Relaxed structures from a DFT study of an N vacancy near the interface of SiO2 on the polar faces of Al0.25Ga0.75N

They can include metastable forms and reference structures, such as a clean host or a free molecule. Learned potentials proposed many of the starting structures, and made any amorphous part.

A periodic cell (Al20Ga59H6N74O73Si33, charge +2, net moment 1 μB), relaxed in r2SCAN:
265
Lattice="11.4786 0 0 -0.4415 11.4701 0 0.8757 -0.6175 24.9292" pbc="T T T"
O 5.547 8.537 0.401
N 2.296 8.852 0.435
N 8.457 7.209 0.472
N 9.382 4.162 0.648
N 4.596 11.153 0.593
N 6.271 4.762 0.715
N 3.202 5.662 0.687
N 0.14 6.447 0.655
N 1.846 0.416 0.836
N 7.24 1.862 0.84
N 0.979 3.375 0.811
N 10.733 9.566 0.813
N 7.801 10.381 0.791
N 10.359 1.134 0.889
N 4.105 2.708 0.936
Ga 10.3 7.713 1.232
Ga 3.99 9.43 1.223
Ga 3.665 0.896 1.346
Ga 11.127 4.705 1.318
Ga 8.022 5.394 1.253
Ga 1.883 7.028 1.27
Ga 7.349 8.607 1.324
Al 1.018 10.071 1.279
Ga 6.811 0.08 1.398
Ga 9.018 2.399 1.399
Ga 2.7 3.925 1.428
Al 4.93 5.825 1.401
Al 9.493 10.878 1.426
Al 0.557 1.65 1.452
Ga 5.91 3.068 1.511
N 8.019 5.446 3.22
N 4.988 6.186 3.225
N 1.956 7.01 3.234
N 10.259 7.721 3.192
N 7.14 8.484 3.213
N 4.099 9.222 3.16
N 1.087 9.983 3.18
N 6.763 0.081 3.305
N 3.705 0.849 3.282
N 0.608 1.64 3.305
N 8.963 2.403 3.331
N 2.785 3.987 3.343
N 11.155 4.691 3.257
N 9.428 10.792 3.289
N 5.895 3.185 3.402
Al 5.409 7.972 3.833
Ga 1.922 0.325 3.896
Ga 10.31 1.121 3.942
Ga 9.385 4.206 3.927
Al 6.321 4.954 3.931
Al 3.226 5.737 3.914
Ga 0.143 6.476 3.882
Ga 8.507 7.212 3.893
Al 2.36 8.757 3.875
Ga 10.767 9.501 3.87
Ga 7.658 10.276 3.942
Ga 4.56 11.024 3.935
Ga 7.211 1.873 3.991
Ga 4.102 2.651 3.967
Ga 1.003 3.43 3.956
N 5.402 8.02 5.736
N 1.926 0.339 5.821
N 6.315 4.97 5.806
N 3.222 5.754 5.796
N 0.175 6.452 5.836
N 8.512 7.247 5.828
N 2.399 8.739 5.784
N 10.767 9.512 5.802
N 10.308 1.11 5.86
N 7.184 1.835 5.904
N 4.103 2.648 5.884
N 0.981 3.444 5.872
N 9.433 4.215 5.86
N 7.614 10.305 5.87
N 4.589 11.004 5.874
Al 1.918 6.985 6.424
Al 6.757 0.085 6.5
Ga 3.686 0.838 6.496
Ga 0.605 1.622 6.49
Ga 8.976 2.398 6.474
Ga 5.888 3.185 6.506
Ga 2.767 3.959 6.471
Al 11.173 4.699 6.464
Ga 8.072 5.463 6.525
Ga 5 6.245 6.509
Ga 10.294 7.745 6.469
Ga 7.161 8.5 6.501
Al 4.133 9.248 6.454
Ga 1.049 10.028 6.469
Ga 9.427 10.779 6.466
N 11.178 4.672 8.338
N 1.925 6.964 8.311
N 6.755 0.106 8.382
N 3.669 0.886 8.434
N 0.646 1.577 8.419
N 8.974 2.386 8.38
N 5.86 3.227 8.443
N 2.805 3.921 8.393
N 10.273 7.774 8.403
N 4.173 9.23 8.358
N 1.066 10.093 8.421
N 9.436 10.767 8.387
N 8.031 5.445 8.463
N 5.054 6.247 8.489
N 7.127 8.481 8.452
Ga 2.376 8.756 8.936
Ga 10.305 1.102 8.992
Ga 7.204 1.908 9.04
Al 4.111 2.677 8.956
Ga 9.414 4.168 9.033
Ga 3.264 5.69 9.045
Ga 0.118 6.467 8.955
Ga 7.657 10.281 9.016
Ga 4.556 11.042 9.043
Al 1.955 0.369 9.065
Ga 1.025 3.393 9.051
Al 6.317 4.952 9.142
Ga 8.512 7.242 9.112
Ga 10.777 9.539 9.096
Al 5.417 8.01 9.159
N 4.085 2.73 10.786
N 10.3 1.12 10.887
N 9.431 4.106 10.937
N 0.152 6.493 10.87
N 2.359 8.686 10.867
N 7.695 10.292 10.925
N 1.994 0.393 11.005
N 7.253 1.918 10.981
N 0.991 3.312 10.987
N 3.199 5.725 11.023
N 8.535 7.247 11.044
N 4.532 11.027 11.022
N 6.317 4.934 11.092
N 5.342 8.083 11.139
N 10.83 9.583 11.085
Al 1.87 6.954 11.226
Ga 6.795 0.114 11.532
Ga 3.807 1.008 11.533
Ga 11.196 4.675 11.531
Al 0.552 1.542 11.572
Al 9.021 2.371 11.57
Ga 5.818 3.086 11.592
Ga 1.182 10.059 11.603
Ga 9.434 10.834 11.566
Ga 2.747 3.893 11.665
Ga 8.16 5.413 11.672
Ga 7.218 8.541 11.693
Al 3.943 9.34 11.667
Ga 4.978 6.218 11.799
Ga 10.328 7.744 11.754
O 5.069 1.976 13.039
O 2.664 9.781 13.109
O 11.72 0.95 13.186
H 2.794 3.776 13.181
O 6.951 -0.065 13.299
O 9.313 2.132 13.258
O 11.407 5.153 13.262
H 10.535 7.86 13.266
O 8.709 5.281 13.38
O 7.535 8.911 13.458
O 5.013 6.035 13.618
O 9.099 11.034 13.729
Si 10.304 1.084 13.968
Si 7.514 10.406 14.043
Si 10.1 5.249 14.192
O 3.292 7.713 14.562
Si 5.213 2.284 14.651
Si 3.018 9.294 14.674
O 6.392 3.425 14.759
Si 4.151 6.375 14.938
O 4.411 10.058 14.891
O 3.745 2.736 15.159
O 10.155 4.001 15.21
O 2.999 5.255 15.21
O 10.124 6.557 15.184
O 10.632 1.459 15.503
O 5.624 1.029 15.571
O 6.943 10.481 15.566
O 1.158 3.246 15.654
Si 2.685 3.776 15.796
O 1.925 9.543 15.84
Si 5.394 10.925 15.839
O 7.769 5.606 15.897
Si 11.075 2.961 16.002
Si 7.13 4.091 16.055
O 5.05 6.617 16.308
Si 8.968 6.682 16.289
O 8.664 8.283 16.517
O 8.136 3.023 16.735
O 10.959 9.663 16.671
O 5.925 4.3 17.129
Si 1.006 9.396 17.18
O 4.912 10.556 17.334
O 2.94 3.847 17.37
Si 9.499 9.402 17.353
O 10.634 3.084 17.57
Si 5.598 5.803 17.638
O 8.642 10.758 17.631
O 9.48 6.205 17.756
O 1.119 7.946 17.946
Si 9.077 2.989 18.064
O 1.483 10.525 18.268
O 6.923 6.308 18.486
Si 3.141 4.659 18.724
O 4.39 5.692 18.701
Si 5.402 -0.454 18.873
Si 8.497 0.064 18.948
O 8.893 1.614 18.873
Si 8.429 5.794 18.917
O 9.892 8.921 18.862
O 1.846 5.572 19.042
O 4.497 0.886 19.085
O 8.578 4.183 19.062
O 6.92 -0.053 19.173
Si 1.408 7.098 19.317
Si 1.722 -0.365 19.776
O 3.431 3.459 19.761
O 4.502 9.734 19.789
O 2.09 1.205 19.92
Si 3.571 1.878 19.986
O 2.606 7.857 20.108
Si 9.969 9.858 20.189
O 11.246 10.836 20.238
O 8.904 6.489 20.305
O 11.59 6.928 20.302
O 8.693 10.828 20.27
Si 3.327 9.154 20.739
O 2.237 10.348 20.855
Si 10.182 7.153 21.037
O 10.003 8.734 21.338
O 4.299 1.919 21.442
O 5.706 -0.313 22.081
O 3.759 8.718 22.293
Si 5.145 1.144 22.511
O 10.127 6.514 22.586
O 11.465 4.268 23.249
O 2.751 4.741 23.236
O 1.606 7.314 23.207
O 6.377 1.846 23.334
O 8.753 4.053 23.317
O 5.403 4.25 23.267
O 10.158 1.895 23.37
O 7.434 6.241 23.391
O 7.689 10.833 23.449
O 1.521 0.881 23.45
Si 2.716 8.404 23.527
O 8.563 8.353 23.513
O 10.297 10.351 23.548
Ga 1.167 5.582 23.618
O 4.72 6.667 23.595
O 1.976 9.86 23.646
O 4.083 0.663 23.701
Ga 7.038 3.585 23.692
Si 8.971 6.805 23.661
Ga 5.939 10.718 23.667
Ga 11.265 0.586 23.837
Si 10.192 3.448 23.756
Si 4.169 5.075 23.815
Si 8.839 9.861 23.945
Si 2.672 -0.057 24.003
Si 6.178 6.673 24.274
H 8.111 1.234 24.746
H 1.884 2.734 24.715
H 11.567 9.035 24.72
H 5.053 2.114 24.851

A periodic cell (Al20Ga59H6N74O73Si33, charge +2, net moment 1 μB), relaxed in r2SCAN:
265
Lattice="11.4786 0 0 -0.4415 11.4701 0 0.8757 -0.6175 24.9292" pbc="T T T"
N 2.323 8.828 0.434
N 8.481 7.184 0.498
N 4.647 11.058 0.576
N 9.407 4.161 0.685
N 6.251 4.879 0.741
N 3.3 5.703 0.714
N 0.166 6.44 0.702
N 1.036 3.389 0.845
N 10.771 9.559 0.844
N 7.801 10.332 0.834
N 1.889 0.41 0.863
N 10.382 1.133 0.923
N 7.241 1.9 0.863
N 4.143 2.684 0.949
Ga 10.317 7.713 1.244
Ga 4.144 9.272 1.17
Ga 3.747 0.833 1.312
Ga 11.16 4.695 1.343
Ga 8.04 5.399 1.265
Ga 1.922 7.032 1.269
Ga 7.284 8.545 1.334
Al 1.071 10.063 1.281
Ga 6.808 0.086 1.356
Ga 9.029 2.392 1.408
Ga 2.78 3.943 1.433
Al 4.995 6.043 1.418
Al 9.51 10.86 1.436
Al 0.6 1.649 1.457
Ga 5.92 3.142 1.505
N 8.046 5.446 3.248
N 10.287 7.72 3.216
N 4.131 9.209 3.187
N 1.118 9.979 3.197
N 6.791 0.086 3.301
N 3.741 0.845 3.283
N 0.64 1.64 3.322
N 11.182 4.687 3.289
N 5.018 6.21 3.276
N 1.984 7.007 3.252
N 7.171 8.481 3.257
N 9.459 10.792 3.309
N 8.988 2.402 3.352
N 5.922 3.201 3.413
N 2.82 3.991 3.361
Ga 1.962 0.324 3.881
Ga 10.339 1.122 3.936
Ga 9.408 4.204 3.932
Al 6.342 4.963 3.935
Al 3.259 5.741 3.919
Ga 0.175 6.478 3.881
Ga 8.536 7.212 3.903
Al 5.436 7.986 3.865
Al 2.397 8.756 3.873
Ga 10.8 9.502 3.868
Ga 7.68 10.284 3.927
Ga 4.59 11.015 3.912
Ga 7.227 1.871 3.975
Ga 4.134 2.644 3.951
Ga 1.04 3.429 3.954
N 1.952 0.339 5.826
N 6.338 4.972 5.824
N 3.246 5.755 5.815
N 5.429 8.024 5.774
N 2.422 8.738 5.803
N 10.791 9.513 5.817
N 10.332 1.111 5.872
N 7.206 1.836 5.909
N 4.128 2.646 5.888
N 1.007 3.443 5.885
N 9.456 4.214 5.88
N 0.2 6.453 5.855
N 8.538 7.246 5.853
N 7.639 10.307 5.879
N 4.614 11.003 5.879
Al 1.942 6.987 6.425
Al 6.778 0.084 6.488
Ga 3.713 0.836 6.481
Ga 0.631 1.619 6.48
Ga 8.995 2.396 6.465
Ga 5.91 3.182 6.494
Ga 2.795 3.956 6.459
Al 11.198 4.699 6.46
Ga 8.094 5.462 6.521
Ga 5.023 6.247 6.508
Ga 10.32 7.746 6.465
Ga 7.188 8.506 6.501
Al 4.155 9.253 6.455
Ga 1.074 10.031 6.46
Ga 9.449 10.779 6.458
N 1.943 6.965 8.33
N 6.776 0.105 8.387
N 3.687 0.886 8.438
N 0.664 1.577 8.425
N 8.992 2.385 8.388
N 5.879 3.225 8.448
N 2.823 3.921 8.397
N 11.197 4.674 8.351
N 10.293 7.777 8.42
N 4.193 9.232 8.37
N 1.083 10.096 8.43
N 9.456 10.768 8.397
N 8.049 5.446 8.477
N 5.073 6.247 8.503
N 7.148 8.482 8.47
Al 4.131 2.673 8.945
Ga 0.139 6.468 8.948
Ga 2.397 8.764 8.932
Ga 10.326 1.102 8.988
Ga 7.221 1.906 9.031
Ga 1.047 3.388 9.036
Ga 9.43 4.168 9.022
Ga 3.287 5.688 9.034
Ga 7.676 10.284 9.014
Ga 4.573 11.043 9.036
Al 1.975 0.37 9.062
Al 6.33 4.949 9.134
Ga 8.53 7.243 9.105
Ga 10.8 9.543 9.092
Al 5.434 8.01 9.159
N 4.09 2.736 10.785
N 10.31 1.12 10.892
N 9.454 4.103 10.943
N 0.163 6.503 10.881
N 2.376 8.694 10.867
N 7.71 10.291 10.931
N 2.006 0.4 11.013
N 7.265 1.917 10.983
N 0.994 3.313 10.988
N 3.213 5.725 11.025
N 4.543 11.028 11.023
N 6.327 4.931 11.099
N 8.546 7.248 11.055
N 10.846 9.591 11.107
Al 1.892 6.966 11.208
N 5.355 8.081 11.154
Ga 6.8 0.113 11.531
Ga 3.819 1.008 11.538
Ga 11.217 4.682 11.526
Al 0.561 1.538 11.58
Al 9.024 2.364 11.579
Ga 5.829 3.081 11.589
Ga 2.762 3.9 11.64
Ga 1.207 10.066 11.621
Ga 9.439 10.837 11.581
Ga 8.151 5.419 11.658
Ga 10.34 7.75 11.735
Ga 7.22 8.549 11.703
Al 3.955 9.345 11.671
Ga 4.983 6.223 11.811
O 5.065 1.956 13.023
O 2.654 9.787 13.11
O 11.72 0.945 13.193
H 2.746 3.786 13.171
O 6.953 -0.067 13.298
O 9.325 2.139 13.267
O 11.399 5.138 13.267
H 10.493 7.863 13.269
O 8.719 5.209 13.363
O 7.54 8.914 13.468
O 4.992 6.015 13.628
O 9.093 11.038 13.745
Si 10.306 1.082 13.981
Si 7.504 10.409 14.062
Si 10.107 5.224 14.209
O 3.263 7.697 14.544
Si 5.197 2.265 14.638
O 6.382 3.4 14.744
Si 2.996 9.281 14.677
Si 4.121 6.363 14.945
O 4.399 10.029 14.892
O 3.72 2.732 15.108
O 10.081 6.566 15.145
O 10.168 4.007 15.248
O 2.972 5.237 15.219
O 10.628 1.457 15.514
O 5.588 1.01 15.56
O 6.912 10.478 15.574
O 1.153 3.234 15.696
Si 2.685 3.755 15.817
O 7.748 5.594 15.837
O 1.894 9.529 15.827
Si 5.358 10.909 15.857
Si 11.073 2.947 16.042
Si 7.111 4.078 16.042
O 5.009 6.608 16.318
Si 8.925 6.68 16.271
O 8.632 8.277 16.499
O 10.921 9.654 16.641
O 8.127 3.024 16.727
O 5.904 4.294 17.104
Si 0.964 9.386 17.17
Si 9.471 9.397 17.344
O 4.85 10.558 17.34
O 2.997 3.791 17.377
O 10.61 3.062 17.598
Si 5.563 5.785 17.643
O 8.617 10.752 17.62
O 9.448 6.175 17.719
O 1.058 7.924 17.909
Si 9.045 2.97 18.077
O 1.435 10.524 18.246
O 6.904 6.299 18.452
Si 3.123 4.614 18.741
O 4.377 5.648 18.721
O 9.864 8.904 18.843
Si 5.353 -0.464 18.894
Si 8.458 0.037 18.95
O 8.847 1.593 18.872
Si 8.406 5.786 18.904
O 1.81 5.533 18.963
O 6.884 -0.087 19.146
O 4.474 0.889 19.112
O 8.547 4.175 19.059
Si 1.362 7.055 19.271
Si 1.674 -0.375 19.767
O 3.381 3.436 19.804
O 4.434 9.722 19.785
O 2.084 1.176 19.965
O 2.58 7.805 20.025
Si 3.566 1.856 20.065
Si 9.938 9.839 20.178
O 11.178 10.864 20.184
O 8.873 6.503 20.273
O 11.553 6.875 20.267
O 8.641 10.781 20.262
Si 3.252 9.104 20.708
O 2.135 10.268 20.827
Si 10.162 7.125 21.038
O 10.021 8.715 21.322
O 4.319 1.9 21.497
O 5.8 -0.252 22.058
O 3.644 8.654 22.236
Si 5.234 1.155 22.567
O 10.069 6.455 22.556
O 5.382 4.208 23.215
O 1.549 7.308 23.243
O 6.139 8.681 23.161
O 11.477 4.283 23.277
O 2.759 4.689 23.345
O 6.433 1.919 23.369
O 10.19 1.917 23.391
O 8.776 4.12 23.392
O 1.56 0.889 23.499
O 7.373 6.27 23.475
Si 2.688 8.383 23.533
Ga 6.034 10.441 23.526
O 8.227 -0.547 23.559
O 4.665 6.605 23.55
O 8.713 8.337 23.566
O 10.361 10.346 23.614
O 4.144 0.63 23.728
Ga 7.03 3.673 23.712
Ga 1.193 5.567 23.67
Si 8.96 6.759 23.688
Si 6.114 7.255 23.735
O 1.993 9.858 23.679
Si 10.209 3.465 23.793
Si 4.209 5.045 23.844
Ga 11.292 0.599 23.864
Si 2.721 -0.058 24.029
Si 8.885 9.867 23.984
H 1.939 2.756 24.749
H 8.09 1.251 24.767
H 11.593 9.032 24.751
H 5.111 2.099 24.864

A periodic cell (Al20Ga59H6N74O73Si33, charge +2, net moment 1 μB), relaxed in r2SCAN:
265
Lattice="11.4786 0 0 -0.4415 11.4701 0 0.8757 -0.6175 24.9292" pbc="T T T"
N 8.628 7.055 0.406
N 2.181 8.89 0.375
N 3.409 5.805 0.607
O 5.9 7.584 0.568
N 4.544 11.134 0.605
N 9.48 4.095 0.693
N 6.328 4.799 0.694
N 0.261 6.424 0.656
N 7.697 10.234 0.748
N 1.827 0.429 0.8
N 10.319 1.064 0.833
N 1.063 3.389 0.79
N 10.697 9.546 0.782
N 7.228 1.859 0.918
N 4.137 2.716 0.913
Ga 1.99 7.078 1.242
Ga 10.395 7.669 1.204
Ga 3.98 9.339 1.218
Ga 3.648 0.902 1.337
Ga 2.812 4.026 1.35
Ga 11.228 4.704 1.344
Ga 8.107 5.321 1.322
Ga 7.454 8.418 1.34
Al 0.983 10.089 1.264
Ga 6.73 0.052 1.424
Al 0.542 1.652 1.404
Ga 9.02 2.338 1.429
Al 5.112 6.098 1.353
Al 9.425 10.81 1.381
Ga 5.912 3.11 1.526
N 8.056 5.423 3.247
N 5.046 6.215 3.223
N 1.998 7.026 3.218
N 10.293 7.703 3.171
N 7.197 8.453 3.226
N 4.094 9.252 3.24
N 1.083 9.992 3.164
N 6.765 0.07 3.325
N 3.703 0.871 3.275
N 0.601 1.646 3.265
N 8.983 2.39 3.346
N 2.817 4.022 3.289
N 11.19 4.694 3.265
N 9.416 10.776 3.251
N 5.911 3.203 3.412
Al 5.426 7.998 3.846
Ga 10.77 9.496 3.85
Ga 1.922 0.335 3.877
Ga 10.323 1.098 3.933
Ga 4.109 2.672 3.948
Ga 1.048 3.431 3.925
Ga 9.429 4.184 3.944
Al 6.333 4.967 3.943
Al 3.279 5.759 3.888
Ga 0.193 6.481 3.875
Ga 8.554 7.197 3.918
Al 2.371 8.774 3.887
Ga 7.662 10.26 3.94
Ga 4.546 11.034 3.949
Ga 7.216 1.869 3.99
N 1.932 0.343 5.807
N 1.006 3.443 5.849
N 6.335 4.975 5.816
N 3.246 5.762 5.782
N 0.199 6.451 5.831
N 8.538 7.239 5.844
N 5.424 8.03 5.751
N 2.399 8.744 5.798
N 10.773 9.511 5.787
N 10.323 1.102 5.852
N 7.196 1.837 5.905
N 4.114 2.657 5.871
N 9.456 4.208 5.869
N 7.625 10.303 5.871
N 4.595 11.02 5.89
Al 1.938 6.986 6.422
Al 6.765 0.087 6.5
Ga 3.691 0.85 6.49
Ga 0.619 1.626 6.481
Ga 8.99 2.39 6.472
Ga 5.898 3.187 6.504
Ga 2.786 3.969 6.462
Al 11.199 4.696 6.457
Ga 8.091 5.456 6.534
Ga 5.018 6.252 6.511
Ga 10.319 7.744 6.47
Ga 7.18 8.498 6.508
Al 4.142 9.257 6.45
Ga 1.054 10.034 6.462
Ga 9.437 10.774 6.464
N 11.193 4.669 8.333
N 1.938 6.962 8.313
N 6.766 0.106 8.384
N 3.673 0.89 8.432
N 0.655 1.58 8.413
N 8.985 2.383 8.379
N 5.869 3.228 8.444
N 2.816 3.924 8.388
N 10.289 7.772 8.405
N 4.184 9.232 8.357
N 1.071 10.097 8.417
N 9.447 10.765 8.386
N 8.044 5.441 8.472
N 5.066 6.248 8.492
N 7.142 8.478 8.458
Ga 2.385 8.759 8.927
Ga 10.316 1.1 8.989
Ga 7.213 1.908 9.039
Al 4.12 2.679 8.955
Ga 9.428 4.165 9.034
Ga 3.278 5.69 9.045
Ga 0.131 6.464 8.955
Ga 7.666 10.281 9.015
Ga 4.562 11.043 9.038
Al 1.961 0.37 9.062
Ga 1.038 3.393 9.05
Al 6.326 4.952 9.147
Ga 8.526 7.239 9.114
Ga 10.787 9.537 9.095
Al 5.426 8.011 9.158
N 4.091 2.729 10.786
N 10.307 1.118 10.886
N 9.438 4.105 10.94
N 0.161 6.489 10.873
N 2.366 8.688 10.857
N 7.701 10.29 10.924
N 1.998 0.39 11.006
N 7.258 1.916 10.982
N 0.998 3.311 10.99
N 3.208 5.724 11.025
N 8.545 7.242 11.047
N 4.534 11.024 11.021
N 6.318 4.934 11.104
N 5.349 8.082 11.14
N 10.835 9.579 11.085
Al 1.88 6.956 11.213
Ga 6.798 0.111 11.527
Ga 3.811 1.006 11.529
Ga 11.203 4.674 11.538
Al 0.557 1.539 11.574
Al 9.026 2.368 11.568
Ga 5.823 3.083 11.594
Ga 1.187 10.053 11.599
Ga 9.44 10.831 11.56
Ga 2.755 3.893 11.665
Ga 8.165 5.409 11.676
Ga 7.224 8.537 11.689
Al 3.948 9.336 11.667
Ga 4.981 6.223 11.811
Ga 10.336 7.74 11.757
O 5.068 1.969 13.042
O 2.661 9.737 13.118
O 11.719 0.947 13.187
H 2.808 3.779 13.182
O 6.942 -0.078 13.296
O 9.312 2.126 13.257
O 11.385 5.152 13.273
H 10.541 7.854 13.27
O 8.687 5.268 13.393
O 7.539 8.901 13.454
O 4.987 6.098 13.638
O 9.094 11.028 13.724
Si 10.3 1.075 13.964
Si 7.51 10.396 14.035
Si 10.078 5.24 14.203
Si 5.201 2.265 14.656
O 3.25 7.715 14.696
Si 2.985 9.298 14.706
O 6.37 3.416 14.781
O 4.38 10.064 14.912
Si 4.136 6.373 14.98
O 3.729 2.703 15.163
O 10.142 3.99 15.222
O 2.999 5.228 15.207
O 10.09 6.543 15.205
O 10.623 1.445 15.502
O 5.627 1.017 15.58
O 6.934 10.461 15.557
O 1.148 3.232 15.654
Si 2.678 3.754 15.796
O 1.858 9.609 15.834
Si 5.391 10.912 15.844
O 7.752 5.562 15.933
Si 11.067 2.946 16
Si 7.115 4.049 16.086
Si 8.941 6.646 16.319
O 5.04 6.559 16.359
O 8.602 8.236 16.564
O 8.129 2.97 16.743
O 10.868 9.648 16.677
O 5.925 4.244 17.179
Si 0.929 9.422 17.165
O 4.933 10.538 17.347
O 2.935 3.831 17.37
Si 9.425 9.371 17.386
O 10.633 3.058 17.572
Si 5.583 5.742 17.689
O 8.537 10.705 17.676
O 9.465 6.171 17.785
O 1.096 7.966 17.906
Si 9.079 2.941 18.065
O 1.339 10.552 18.279
O 6.912 6.247 18.544
Si 3.086 4.636 18.734
O 4.371 5.627 18.751
Si 5.349 -0.43 18.873
O 8.923 1.57 18.888
Si 8.426 5.732 18.945
O 9.836 8.905 18.898
Si 8.426 0.052 18.98
O 4.37 0.867 19.016
O 1.796 5.58 19
O 8.572 4.121 19.072
O 6.844 0.044 19.211
Si 1.398 7.119 19.27
Si 1.622 -0.396 19.811
O 3.285 3.428 19.781
O 4.478 9.766 19.814
O 2.014 1.165 20.003
Si 3.497 1.848 19.984
O 2.638 7.832 20.035
Si 9.865 9.819 20.242
O 11.587 7.039 20.276
O 8.591 10.794 20.309
O 11.161 10.775 20.336
O 8.946 6.367 20.352
Si 3.293 9.135 20.72
O 2.164 10.284 20.828
Si 10.185 7.135 21.046
O 4.353 1.894 21.366
O 9.798 8.672 21.383
O 5.687 -0.307 22.146
O 3.684 8.698 22.28
Si 5.147 1.171 22.517
O 10.306 6.51 22.591
O 5.553 4.465 23.085
O 2.982 5.122 23.147
O 7.718 6.417 23.152
O 1.453 7.422 23.186
O 10.149 1.931 23.34
O 6.349 1.973 23.296
O 11.666 4.234 23.328
O 1.376 0.86 23.453
O 9.01 4.317 23.451
O 5.083 6.901 23.546
Si 2.61 8.47 23.512
O 7.114 8.846 23.545
O 9.995 10.216 23.478
Ga 1.307 5.656 23.626
Si 9.203 5.997 23.624
O 1.914 9.939 23.564
O 8.059 -0.236 23.656
O 3.991 0.785 23.654
Si 4.42 5.36 23.745
Ga 5.909 10.545 23.668
Ga 11.117 0.454 23.786
Si 10.408 3.411 23.848
Ga 6.981 3.644 23.756
Si 6.591 7.309 23.861
Si 2.616 0.001 23.972
Si 8.49 9.946 23.954
H 1.921 2.757 24.695
H 11.534 8.971 24.686
H 8.077 1.174 24.823
H 5.105 2.087 24.83
